Within HSE06, the vacancy–fluorine complex (V_Si–Fᵢ) in 4H-SiC in P6₃mc, #186 (Si(h) site, total magnetization 0 μ_B (q = +1) and 1 μ_B (q = 0)) (remark: the same atoms are lower as another defect; the spin is unsure; such values missed their lab check) is found to have an emission FWHM at 0 K for electron capture in charge state +1 of 0.37 eV. The nitrogen–nitrogen complex (NO–NO) in m-HfO₂ (first O site 3-coordinate by Hf, mean 2.08 Å, second O site 3-coordinate by Hf, mean 2.08 Å, spin-only moments 1 μB (charge +3) and 2 μB (charge +2), charge +3 in a higher-lying local minimum) was studied in DD-r2SCAN (remark: it has rearranged away from the named sites; the spin is unsure; the host also self-traps holes; such values missed their lab check), where its PL FWHM (0 K, hole capture, initial charge +2) equals 0.56 eV. The indium–chromium complex (In_Si–Crᵢ) in Si (total magnetic moment 4 μB for q = +1 and 5 μB for q = 0) was studied in HSE06 (remark: such values missed their lab check), where its emission FWHM at 0 K for electron capture in charge state +1 equals 0.09 eV and its PL FWHM (0 K, hole capture, initial charge 0) equals 0.07 eV.